DFT results

[DFT (PBEsol)] Fe8Al3 (R-3m), (10-11) surface, 10.3 Å film: surface energy γ = 2.66 J/m²
[SevenNet-l3i5 (machine-learned potential)] (11-20)-oriented AlAuNb surface (P-6m2), 8.7 Å thick layer: surface energy γ = 1.24 J/m²
[PET-OMAD-S (machine-learned potential)] (101)-oriented Pt5WZn4 surface (P4/mmm), 11.0 Å thick layer: surface energy γ = 2.08 J/m²
[HSE12s] Sr3Cu2Ge3 (Cmcm), (010) surface, 11.4 Å film (remark: doubtful: it includes the strain energy of another functional's geometry): surface energy γ = 0.81 J/m²
[HSE06 hybrid DFT] (110)-oriented Au3Mg2Ti surface (P4/mmm), 8.9 Å thick layer (remark: doubtful: it includes the strain energy of another functional's geometry): surface energy γ = 1.09 J/m²
[r2SCAN meta-GGA] (010)-oriented InPt5 surface (C2/m), 8.5 Å thick layer: surface energy γ = 2.01 J/m²
[DFT-LDA] (101)-oriented GaInTe2 surface (I4/mcm), 10.4 Å thick layer (remark: doubtful: it includes the strain energy of another functional's geometry): surface energy γ = 0.52 J/m²
[TM] (111)-oriented Fe3Sn surface (Pm-3m), 8.6 Å thick layer (remark: doubtful: it includes the strain energy of another functional's geometry): surface energy γ = 1.73 J/m²
[DFT (PBEsol)] (11-20)-oriented LiLuTe2 surface (P-3m1), 6.3 Å thick layer: surface energy γ = 0.75 J/m²
[DFT (PBEsol)] (100)-oriented Ba2Bi2Cd surface (Cmc21), 5.0 Å thick layer: surface energy γ = 0.56 J/m²
[MS-PBEl] (010)-oriented CdHgMgS3 surface (Imm2), 6.2 Å thick layer (remark: doubtful: it includes the strain energy of another functional's geometry): surface energy γ = 0.35 J/m²
[DFT (PBEsol)] (10-10)-oriented OSc2Zr surface (P63/mmc), 8.2 Å thick layer: surface energy γ = 1.74 J/m²
[MACE-MPA-0+D3(BJ) (machine-learned potential)] (100)-oriented CdCsInP2 surface (C2/m), 6.8 Å thick layer: surface energy γ = 0.44 J/m²
[HSE06 hybrid DFT] (100)-oriented NbSi6TaW surface (Fmm2), 6.9 Å thick layer (remark: doubtful: it includes the strain energy of another functional's geometry): surface energy γ = 2.36 J/m²
[PET-MAD-S 1.6 (machine-learned potential)] (100)-oriented InLi2SbSe4 surface (I-4m2), 8.4 Å thick layer: surface energy γ = 0.29 J/m²
[HISS] (11-20)-oriented MgS4TeZn4 surface (R3m), 7.9 Å thick layer (remark: doubtful: it includes the strain energy of another functional's geometry): surface energy γ = 0.37 J/m²
[DFT-LDA] (100)-oriented Al2Ga2Mn3 surface (C2/m), 12.1 Å thick layer (remark: doubtful: it includes the strain energy of another functional's geometry): surface energy γ = 1.92 J/m²
[LDA+U] (110)-oriented CaO8V3 surface (C2/m), 4.7 Å thick layer (remark: doubtful: it includes the strain energy of another functional's geometry): surface energy γ = 0.54 J/m²
[SOGGA] (100)-oriented Cu2InPd8 surface (C2/m), 13.2 Å thick layer (remark: doubtful: it includes the strain energy of another functional's geometry): surface energy γ = 2.02 J/m²
[r2SCAN meta-GGA] (11-20)-oriented Al4Co2Ni surface (R3m), 5.4 Å thick layer: surface energy γ = 1.68 J/m²
[PET-OMat-S (machine-learned potential)] TiIrP (P-62m), (10-10) surface, 10.7 Å film: surface energy γ = 2.03 J/m²
[SevenNet-0 (machine-learned potential)] BaSrCrO4 (P21/m), (110) surface, 8.0 Å film: surface energy γ = 0.48 J/m²
[PET-OMAD-S (machine-learned potential)] CaZnPH (R-3m), (11-20) surface, 8.0 Å film: surface energy γ = 0.81 J/m²
[HSE06 hybrid DFT] CsAu2F7 (C2/c), (001) surface, 12.6 Å film: surface energy γ = 0.07 J/m²